First-principles data

Task: estimate the DFT-r2SCAN result for MoCrB4 (R-3m).
Answer: V/N 8.4 Å³ per atom

Task: estimate the DFT-r2SCAN result for orthorhombic CsMgAuS2 (Cmme).
Answer: V/N 27.4 Å³ per atom

Task: estimate the DFT-PBE result for BaNd2NiO5 (Immm).
Answer: bulk elastic modulus 120 GPa

Task: estimate the DFT-r2SCAN result for NaCdSb (Pnma).
Answer: density ρ 5.29 g cm⁻³ and cohesive energy per atom 2.01 eV per atom

Q: What does DFT-PBEsol give for orthorhombic Ca3Zn5Ge (Ima2)?
A: The density ρ is 4.80 g cm⁻³ and the density of states at the Fermi level is 0.47 per eV per atom.

Task: estimate the r²SCAN+rVV10 result for CsGdHgS3 (Cmcm).
Answer: E_f -1.51 eV per atom

Q: What does DFT-r2SCAN give for ZnAl2Te4 (I-42m)?
A: The r2SCAN electronic dielectric constant is 6.82.

Task: estimate the r²SCAN+U result for monoclinic SrMnO2 (P21/m).
Answer: total magnetic moment per atom 0.00 Bohr magnetons per atom

Q: What does rev-vdW-DF2 give for rhombohedral HfTaC (R-3m)?
A: The V/N is 14.9 Å³ per atom.

Q: What does DFT-r2SCAN give for Sc2BeGa (Fm-3m)?
A: The V/N is 17.3 Å³ per atom.

Task: estimate the DFT-PBE result for La2AlRhS6 (P21/c).
Answer: total magnetic moment per atom 0.00 Bohr magnetons per atom

Q: What does DFT-r2SCAN give for monoclinic Mg3TiO4 (P2/c) (NM calculation)?
A: The E_f is -2.75 eV per atom.

Task: estimate the DFT-r2SCAN result for orthorhombic SrP2N4 (Ima2).
Answer: V/N 12.4 Å³ per atom

Experimentally, PdSb2 (pyrite, Pa-3) has a density of 8.625 g/cm³ (298 K).
Task: estimate the DFT-r2SCAN result for PdSb2 (Pnnm).
Answer: density ρ 8.10 g cm⁻³, decomposition energy (negative if stable) -42 meV/atom, cohesive energy per atom 3.41 eV per atom and density of states at the Fermi level 0.41 per eV per atom

Task: estimate the r²SCAN+rVV10 result for cubic RaTiS3 (Pm-3m).
Answer: E_f -1.90 eV per atom

Task: estimate the DFT-HSE06 result for orthorhombic Sr2ZnAs2 (Cmc21).
Answer: V/N 27.4 Å³ per atom